First-principles data

| compound | symmetry | theory | result |
|---|---|---|---|
| SrMgSn<sub>2</sub> | Pnma | DFT (r2SCAN) | N(E<sub>F</sub>) with SOC 0.19 per eV per atom |
| La2CoIr3Si4 | P-4m2 | DFT (r2SCAN) | N(E<sub>F</sub>) with SOC 0.57 per eV per atom; cohesion energy calculated with SO coupling 5.97 eV/atom |
| Sr<sub>4</sub>Pd<sub>3</sub>Sn | Pmm2 | DFT (r2SCAN) | N(E<sub>F</sub>) with SOC 0.54 per eV per atom |
| Pr9Sb5O5 | P4/n | r2SCAN+rVV10 | N(E<sub>F</sub>) with SOC 0.26 per eV per atom |
| YScSb<sub>2</sub> | Pmmn | r2SCAN+rVV10 | N(E<sub>F</sub>) with SOC 0.14 per eV per atom |
| Sr<sub>2</sub>NiPt<sub>3</sub>Sn<sub>4</sub> | P-4m2 | DFT (r2SCAN) | N(E<sub>F</sub>) with SOC 0.46 per eV per atom |
| Sr2RuPt3Ge4 | P-4m2 | DFT (r2SCAN) | N(E<sub>F</sub>) with SOC 0.41 per eV per atom |
| Fe<sub>2</sub>Ni<sub>3</sub>Pt | C2/m | DFT (r2SCAN) | N(E<sub>F</sub>) with SOC 0.73 per eV per atom; cohesion energy calculated with SO coupling 4.81 eV/atom |
| Sc<sub>2</sub>Zn<sub>6</sub>Sn<sub>3</sub> | P-62m | DFT (r2SCAN) | N(E<sub>F</sub>) with SOC 0.22 per eV per atom |
| VCo2Pt | P4/mmm | DFT (r2SCAN) | N(E<sub>F</sub>) with SOC 0.64 per eV per atom; cohesion energy calculated with SO coupling 5.02 eV/atom |
| YPt<sub>7</sub>Si<sub>2</sub> | I4/mmm | DFT (r2SCAN) | N(E<sub>F</sub>) with SOC 0.27 per eV per atom; cohesion energy calculated with SO coupling 5.81 eV/atom |
| Mg2Ir2Al3 | C2/m | DFT (r2SCAN) | N(E<sub>F</sub>) with SOC 0.39 per eV per atom; cohesion energy calculated with SO coupling 4.49 eV/atom |
| Nb<sub>2</sub>PtSi<sub>2</sub> | C2/m | DFT (r2SCAN) | N(E<sub>F</sub>) with SOC 0.19 per eV per atom; cohesion energy calculated with SO coupling 6.16 eV/atom |
| TaCu<sub>2</sub> | P6/mmm | DFT (r2SCAN) | N(E<sub>F</sub>) with SOC 0.31 per eV per atom; cohesion energy calculated with SO coupling 5.07 eV/atom |
| Ca<sub>2</sub>Pd<sub>3</sub>PtAl<sub>4</sub> | P-4m2 | DFT (r2SCAN) | N(E<sub>F</sub>) with SOC 0.47 per eV per atom |
| MgPt<sub>2</sub>Zn | P4/mmm | DFT (r2SCAN) | N(E<sub>F</sub>) with SOC 0.22 per eV per atom; cohesion energy calculated with SO coupling 4.13 eV/atom |